## calcium aluminum gallium arsenide (Ca₃AlGaAs₄) (space group C2)
DFT-HSE06 results
computed energy gap: 1.52 eV

## InAl₅ intermetallic (space group Pmmm), using the AgAl₅ cell parameters
DFT-HSE06 results
computed energy gap: 0.00 eV

## TiW₃ intermetallic (space group C2/m)
DFT-HSE06 results
computed energy gap: 0.00 eV

## rubidium silver telluride (RbAgTe) (space group P4/nmm)
BEEF-vdW results
computed energy gap: 0.84 eV

## HfK₂F₄BrCl (space group Cm)
DD-PBE0 results
computed energy gap: 9.05 eV

## VGaCo₂ intermetallic (space group P4/mmm)
r2SCAN-L results
computed energy gap: 0.00 eV

## Pb₃SiO₈ (space group Immm)
B3LYP+SOC results
computed energy gap: 0.95 eV

## HfPdCuGe2 (space group I-4m2)
HSE12s+SOC results
computed energy gap: 0.00 eV